We ran WC on AlCuFe in P4/nmm (↑↑ spin arrangement) and found that its magnetic moment is 0.65 μB per atom.

We ran DFT-r2SCAN on Ni5Co5Fe2 in C2/m and found that its magnetic moment is 1.52 μB per atom.

When Al6CrHf in P4/mmm (120° spin spiral) is calculated with DFT-r2SCAN, the magnetic moment is 0.00 μB per atom.

We ran DFT-HSE06 on NiCo2RuSi2 in P3m1 and found that its magnetic moment is 0.66 μB per atom.

When Pd9MoTa2 in P4/mmm is calculated with DFT-r2SCAN, the magnetic moment is 0.34 μB per atom.

We ran PBEsol+SOC on Pd5Fe3 in Cmmm (FM spin arrangement) and found that its magnetic moment is 1.36 μB per atom.

We ran rVV10 on vanadium dioxide in Fmm2 and found that its magnetic moment is 0.22 μB per atom.

When Mn2BeSe2Te in P3m1 is calculated with DFT-PBEsol (remark: not the ground state), the magnetic moment is 1.66 μB per atom.

We ran DFT-PBEsol on CrRaS2 in P4/nmm (+3% (001) biaxial strain) and found that its magnetic moment is 1.00 μB per atom.

We ran DFT-r2SCAN on GaNi2Fe in P4/mmm (at 5 GPa) and found that its magnetic moment is 0.96 μB per atom. As measured, GaNi2Fe (orthorhombic martensite) at ambient pressure has a saturation moment per atom of 0.792 μB (5 K).

We ran DFT (LDA) on HfFe2Al in Fm-3m (remark: doubtful: the smearing may have much effect on the result) and found that its magnetic moment is 0.17 μB per atom.

We ran DFT-r2SCAN on Al2Ir2FeMnNb2 in P-4m2 (+0.75% (001) biaxial strain) and found that its magnetic moment is 0.65 μB per atom.

When MoGd2O6 in I-42m (at 16 GPa) is calculated with DFT-r2SCAN, the magnetic moment is 1.56 μB per atom.

When MnSr3N3 in P63/m (collinear AFM, moments changing sign from one (0001) plane to the next) is calculated with DFT-r2SCAN, the magnetic moment is 0.00 μB per atom.

We ran DFT-HSE06 on GaMnZr2Hf3Sb2 in Amm2 (FM spin arrangement) and found that its magnetic moment is 0.41 μB per atom.

When Pt4Fe2MoCu in P4/mmm is calculated with vdW-DF-cx, the magnetic moment is 0.83 μB per atom.